First-principles data

With r²SCAN, we obtain for Zn substituting for Pt in L12 CrPt3 (Pm-3m) (1 in 24) a length of lattice vector a of 3.891 Å, a ⟨dNN⟩ (dopant site, 12-fold coordination) of 2.726 Å and a per-atom volume change ΔV/V0 of -0.257 %.

Calculations on Te-site Bi (BiTe) (site 2 of 4) in Cd4STe4Zn (Cm) (1-in-12 replacement) with vdW-DF3-opt2 (remark: doubtful: it includes the strain energy of another functional's geometry) yield a substitution energy E_sub of 1.71 eV.

Calculations on a neutral Al antisite on the Mg site (AlMg) (6-fold site) in Al3GaMg2O8 (R3m) (56-atom supercell, elemental reference states) with SevenNet-l3i5 (machine-learned potential) yield a formation energy E_f of -0.19 eV.

Calculations on bismuth oxysulfide(0 0 1) surface (Pnnm) (7.6 Å thin film) with CHGNet 0.3.0 (machine-learned potential) yield a γ_surf of 0.37 J/m².

Calculations on Hf-site Ga (GaHf) in 1T-hafnium diselenide (doped with 11.1% gallium) with r²SCAN+D3(BJ) yield a length of lattice vector a of 3.736 Å, a lattice constant c of 6.117 Å, a ⟨dNN⟩ (dopant site, 6-fold coordination) of 2.622 Å and a per-atom volume change ΔV/V0 of -1.731 %.

With SG4, we obtain for MgCd5Y8Ag2 (I4/mmm) (remark: doubtful: it includes the strain energy of another functional's geometry) an enthalpy of mixing ΔH_mix from the P4/mmm end members Mg3Y4Ag and Cd3Y4Ag of -1.277 meV per atom.

With PET-MAD-S 1.6+D3(BJ) (machine-learned potential), we obtain for a neutral Sb vacancy (VSb) in GaIn4P3Sb2 (I-4m2) (30-atom supercell, elemental reference states) a formation energy E_f of 1.30 eV.

With r²SCAN, we obtain for a neutral Nb vacancy (site 3 of 3) in Nb5Pt4Cu (P4/mmm) (40-atom cell) (remark: doubtful) a density of electronic states g(E) within roughly 0.4 eV on either side of the Fermi level of 0.709 states/eV per atom.

Calculations on Sn4Sr(1 1 0) surface (Cmcm) (9.1 Å thin film) with HSE yield an electron work function of 3.27 eV.

Calculations on Ag5Br2F3(1 0 0) surface (C2/m) (10.3 Å thin film) with GGA-PBEsol yield a γ_surf of 0.34 J/m².

Calculations on a neutral S vacancy (VS) (site 2 of 5) in Hf4S10Zr (P-3m1) (60 atoms per supercell) with r²SCAN+D3(BJ) (remark: doubtful: the moment doesn't fit the electron count, so bands are partly filled on this k-mesh) yield a computed largest eigenvalue gap in the neighborhood of the Fermi level of 0.406 eV and a computed E_LUMO − E_HOMO of 0.000 eV.

With HSE, we obtain for a neutral In vacancy (VIn) in Ag12In6Sn (R-3) (38 atoms per supercell) a density of electronic states g(E) within roughly 0.4 eV on either side of the Fermi level of 0.300 states/eV per atom.

Calculations on the (100) surface of BaPdSn3 (I4mm) (9.8 Å film) with PET-OMat-S (machine-learned potential) yield a γ_surf of 0.53 J/m².

With HSE, we obtain for Se substituting for N (site 2 of 2) in orthorhombic BeSiN2 (Pna21) (1 in 32) a length of lattice vector a of 4.996 Å, a lattice parameter b of 5.782 Å, a lattice constant c of 4.714 Å, a ⟨dNN⟩ (dopant site, 4-fold coordination) of 2.149 Å and a per-atom volume change ΔV/V0 of 2.783 %.

With DFT-LDA, we obtain for BaCaSb(1 0 1) surface (P4/nmm) (12.9 Å thin film) an electron work function of 2.83 eV.

Calculations on a neutral Sb vacancy (next to 2 Se and 4 Te) in Sb2SeTe2 (P-1) (30-atom cell, from the pure elements) with BLYP+D3(BJ) (remark: doubtful: it includes the strain energy of another functional's geometry) yield a formation energy E_f of 1.87 eV.

Calculations on Hf4MgZn5(1 1 0) surface (P4/mmm) (6.9 Å thin film) with GGA-PBEsol yield a γ_surf of 1.66 J/m².

With r²SCAN+D3(BJ)-ATM, we obtain for S-site Cl (ClS) (site 2 of 10) in CuInS5Zn3 (P1) (doped with 10% chlorine) (remark: doubtful: the moment doesn't fit the electron count, so bands are partly filled on this k-mesh) a net μ_spin per cell of 0.889 Bohr magnetons and a largest local spin magnetic moment μ_spin of 0.221 Bohr magnetons.

With r²SCAN, we obtain for a neutral Hf vacancy (VHf) (site 5 of 5) in C7Hf5NbTi (Cm) (42 atoms per supercell) an average outward displacement of the defect's nearest neighbors of 0.116 Å and a maximum atomic displacement in the host lattice of 0.118 Å.

Calculations on the (11-20) surface of La5NS4 (R-3m) (6.0 Å film) with r²SCAN+SOC yield an electron work function of 2.16 eV.

Calculations on CuMnZrS4 (Imma) with r²SCAN yield a length of lattice vector a of 7.267 Å, a lattice parameter b of 7.303 Å and a lattice constant c of 10.14 Å.

With HSE, we obtain for CaSiZn (P63/mmc) a density of electronic states g(E) within roughly 0.4 eV on either side of the Fermi level of 0.172 states/eV per atom.

Calculations on AgNi3Sn3 (Cm) with GGA-PBEsol (remark: without LO-TO splitting) yield a maximum zone-center phonon frequency (no LO-TO splitting) of 251 cm⁻¹.

Calculations on S-site Sb (SbS) (next to 1 In, 2 Mg and 1 Sc) in InMgS4Sc (Imma) (1-in-16 replacement) with GGA-PBEsol (remark: doubtful) yield a net μ_spin per cell of 0.117 Bohr magnetons and a largest local spin magnetic moment μ_spin of 0.038 Bohr magnetons.